{"compound": "monoclinic SnSi6", "space_group": "C2/m", "system": "neutral point defect V(Sn), 42-atom cell", "method": "HSE", "theoretical largest spacing between adjacent energy levels near the Fermi level [eV]": 0.326, "theoretical HOMO-LUMO energy gap ΔEHL [eV]": 0.326, "cell spin magnetic moment [μB]": 2, "highest spin moment of any atom [μB]": 0.288}
{"compound": "orthorhombic CsCuS", "space_group": "Cmcm", "system": "neutral point defect V(Cu), 36-atom cell", "method": "GGA-PBEsol", "remark": "doubtful: the moment doesn't fit the electron count, so bands are partly filled on this k-mesh", "theoretical largest spacing between adjacent energy levels near the Fermi level [eV]": 1.652, "theoretical HOMO-LUMO energy gap ΔEHL [eV]": 0.000}
{"compound": "Zr2S3Se", "system": "two-dimensional structure", "method": "HSE", "theoretical largest spacing between adjacent energy levels near the Fermi level [eV]": 1.677, "theoretical HOMO-LUMO energy gap ΔEHL [eV]": 1.677}
{"compound": "rhombohedral Cd3Hg2SeTe4", "space_group": "R3m", "system": "neutral point defect V(Cd) (next to 4 Te), 40-atom cell", "method": "HSE", "theoretical largest spacing between adjacent energy levels near the Fermi level [eV]": 0.552, "theoretical HOMO-LUMO energy gap ΔEHL [eV]": 0.000}
{"compound": "AlSb", "system": "point defect Pt(Al), 1 in 27", "method": "DD-RSH-CAM", "remark": "doubtful", "theoretical largest spacing between adjacent energy levels near the Fermi level [eV]": 0.507, "cell spin magnetic moment [μB]": 3, "highest spin moment of any atom [μB]": 0.601, "observed": "undoped AlSb (zincblende, F-43m): band gap = 1.63 eV"}
{"compound": "CuAu-ordered CuAlSe2", "space_group": "P-4m2", "system": "Zn substituting for Cu, 1 in 8", "method": "DD-r2SCANH", "theoretical largest spacing between adjacent energy levels near the Fermi level [eV]": 2.044, "theoretical HOMO-LUMO energy gap ΔEHL [eV]": 0.000, "observed": "undoped CuAlSe2 (chalcopyrite, I-42d): band gap = 2.67 eV (298 K)"}
{"compound": "NiWO4", "space_group": "P2/c", "system": "Y substituting for W, 1 in 4", "method": "HISS", "remark": "not the ground state", "theoretical largest spacing between adjacent energy levels near the Fermi level [eV]": 1.832, "theoretical HOMO-LUMO energy gap ΔEHL [eV]": 1.832, "cell spin magnetic moment [μB]": 5, "highest spin moment of any atom [μB]": 1.759, "observed": "undoped NiWO4 (wolframite, P2/c): band gap = 2.97 eV"}
{"compound": "Ruddlesden-Popper Ba2ZrO4", "space_group": "I4/mmm", "method": "HISS", "theoretical largest spacing between adjacent energy levels near the Fermi level [eV]": 5.472, "theoretical HOMO-LUMO energy gap ΔEHL [eV]": 5.472}
{"compound": "low-pressure Mg3BN3", "system": "point defect Zn(Mg) (4-fold site), 16.7% Zn", "method": "GW (G0W0 from r2SCAN)", "theoretical largest spacing between adjacent energy levels near the Fermi level [eV]": 2.701, "theoretical HOMO-LUMO energy gap ΔEHL [eV]": 2.701}
{"compound": "monoclinic Ga3Al3P4Sb2", "space_group": "Cm", "system": "neutral point defect Ga(i), 36-atom cell", "method": "HSE", "theoretical largest spacing between adjacent energy levels near the Fermi level [eV]": 1.260, "theoretical HOMO-LUMO energy gap ΔEHL [eV]": 0.000}
{"compound": "Cd2GeSe4", "space_group": "I-42m", "system": "neutral Ge-on-Cd antisite, 35-atom cell", "method": "HSE", "theoretical largest spacing between adjacent energy levels near the Fermi level [eV]": 1.405, "theoretical HOMO-LUMO energy gap ΔEHL [eV]": 1.405}
{"compound": "K2Sb2SeTe3", "space_group": "P1", "system": "neutral Se-on-Te antisite (site 2 of 3), 32-atom cell", "method": "MS1", "theoretical largest spacing between adjacent energy levels near the Fermi level [eV]": 1.162, "theoretical HOMO-LUMO energy gap ΔEHL [eV]": 1.162}
{"compound": "orthorhombic InGa2AlP4", "space_group": "Amm2", "system": "neutral point defect Al(In) (site 1 of 2), 32-atom cell", "method": "HSE", "theoretical largest spacing between adjacent energy levels near the Fermi level [eV]": 2.213, "theoretical HOMO-LUMO energy gap ΔEHL [eV]": 2.213}
{"compound": "trigonal In2Al2P3As", "space_group": "P3m1", "method": "SOGGA", "theoretical largest spacing between adjacent energy levels near the Fermi level [eV]": 1.267, "theoretical HOMO-LUMO energy gap ΔEHL [eV]": 1.267}
{"compound": "HgPF6Br", "system": "point defect In(Hg) in a sheet, 25% In", "method": "HSE", "remark": "doubtful", "theoretical largest spacing between adjacent energy levels near the Fermi level [eV]": 2.881}
{"compound": "CsRb2Ag3As2", "space_group": "R-3m", "method": "r2SCAN0", "theoretical largest spacing between adjacent energy levels near the Fermi level [eV]": 2.735, "theoretical HOMO-LUMO energy gap ΔEHL [eV]": 2.735}
{"compound": "orthorhombic GeSiO4", "space_group": "Pmmm", "system": "point defect F(O) (next to 3 Ge), 1 in 32", "method": "HSE", "theoretical largest spacing between adjacent energy levels near the Fermi level [eV]": 4.458, "theoretical HOMO-LUMO energy gap ΔEHL [eV]": 0.000}
{"compound": "Y2ZnO4", "space_group": "C2/m", "system": "Ti substituting for Y (site 2 of 2), 1 in 8", "method": "RS-DDH", "theoretical largest spacing between adjacent energy levels near the Fermi level [eV]": 2.280, "theoretical HOMO-LUMO energy gap ΔEHL [eV]": 1.970, "cell spin magnetic moment [μB]": 1, "highest spin moment of any atom [μB]": 0.071}
{"compound": "orthorhombic La4HfZrO10", "space_group": "Amm2", "method": "r²SCAN", "theoretical largest spacing between adjacent energy levels near the Fermi level [eV]": 4.014, "theoretical HOMO-LUMO energy gap ΔEHL [eV]": 4.014}
{"compound": "K2CdPbO4", "space_group": "P2/m", "system": "neutral K vacancy (site 2 of 2), 32-atom cell", "method": "r2SCAN+rVV10", "theoretical largest spacing between adjacent energy levels near the Fermi level [eV]": 1.065, "theoretical HOMO-LUMO energy gap ΔEHL [eV]": 0.000}
{"compound": "RbIrTe2", "space_group": "R-3m", "system": "Co substituting for Ir, 1 in 7", "method": "r²SCAN", "theoretical largest spacing between adjacent energy levels near the Fermi level [eV]": 0.975, "theoretical HOMO-LUMO energy gap ΔEHL [eV]": 0.975}
{"compound": "epsilon-VPO5", "space_group": "Cc", "system": "point defect Si(P), 1 in 4", "method": "B3LYP", "remark": "doubtful: the run may have ended in a false, metastable or unconverged electronic or spin state", "theoretical largest spacing between adjacent energy levels near the Fermi level [eV]": 2.882, "theoretical HOMO-LUMO energy gap ΔEHL [eV]": 0.000, "cell spin magnetic moment [μB]": 0.250, "highest spin moment of any atom [μB]": 0.084}
{"compound": "FrCoF3", "space_group": "P63/mmc", "method": "HSE", "theoretical largest spacing between adjacent energy levels near the Fermi level [eV]": 3.766, "theoretical HOMO-LUMO energy gap ΔEHL [eV]": 3.766, "highest spin moment of any atom [μB]": 2.716}
{"compound": "Y2C3N6", "space_group": "P-1", "system": "Rh substituting for Y, 1 in 6", "method": "LDA", "theoretical largest spacing between adjacent energy levels near the Fermi level [eV]": 0.710, "theoretical HOMO-LUMO energy gap ΔEHL [eV]": 0.710}
{"compound": "monoclinic SiTeI", "space_group": "C2/m", "system": "point defect Se(Te), 16.7% Se", "method": "HSE06+D3(BJ)", "remark": "doubtful: differences from other cells or methods may come from unequal k-meshes, smearings or other settings", "theoretical largest spacing between adjacent energy levels near the Fermi level [eV]": 1.764, "theoretical HOMO-LUMO energy gap ΔEHL [eV]": 1.764}
{"compound": "triclinic Pb8STe7", "space_group": "P-1", "system": "neutral point defect Te(Pb) (site 4 of 4), 32-atom cell", "method": "HSE", "theoretical largest spacing between adjacent energy levels near the Fermi level [eV]": 0.762, "theoretical HOMO-LUMO energy gap ΔEHL [eV]": 0.762}
{"compound": "monoclinic AgS2", "space_group": "P2/c", "system": "neutral point defect V(S) (site 2 of 2), 24-atom cell", "method": "B1WC", "theoretical largest spacing between adjacent energy levels near the Fermi level [eV]": 1.217}
{"compound": "monoclinic MoF5", "space_group": "C2/c", "system": "neutral point defect V(F) (site 2 of 3), 36-atom cell", "method": "HSE", "theoretical largest spacing between adjacent energy levels near the Fermi level [eV]": 2.761, "theoretical HOMO-LUMO energy gap ΔEHL [eV]": 1.079, "cell spin magnetic moment [μB]": 7, "highest spin moment of any atom [μB]": 1.134}
{"compound": "trigonal Ti2SnO6", "space_group": "P-31m", "system": "point defect Zr(Ti), 1 in 6", "method": "HSE", "theoretical largest spacing between adjacent energy levels near the Fermi level [eV]": 3.481, "theoretical HOMO-LUMO energy gap ΔEHL [eV]": 3.481}
{"compound": "tetragonal In2TeS4", "space_group": "I4/m", "system": "neutral point defect V(Te), 28-atom cell", "method": "LDA", "remark": "doubtful: the moment doesn't fit the electron count, so bands are partly filled on this k-mesh", "theoretical largest spacing between adjacent energy levels near the Fermi level [eV]": 1.549, "theoretical HOMO-LUMO energy gap ΔEHL [eV]": 0.000}
{"compound": "triclinic BaZn2B2O6", "space_group": "P-1", "system": "point defect Al(Zn), 1 in 6", "method": "HSE", "remark": "doubtful: the cell isn't fully relaxed", "theoretical largest spacing between adjacent energy levels near the Fermi level [eV]": 2.756, "theoretical HOMO-LUMO energy gap ΔEHL [eV]": 1.287, "cell spin magnetic moment [μB]": 1, "highest spin moment of any atom [μB]": 0.105}
{"compound": "rhombohedral KBiSTe", "space_group": "R3m", "system": "point defect I(Te), 1 in 7", "method": "HSE", "theoretical largest spacing between adjacent energy levels near the Fermi level [eV]": 1.850, "theoretical HOMO-LUMO energy gap ΔEHL [eV]": 0.000}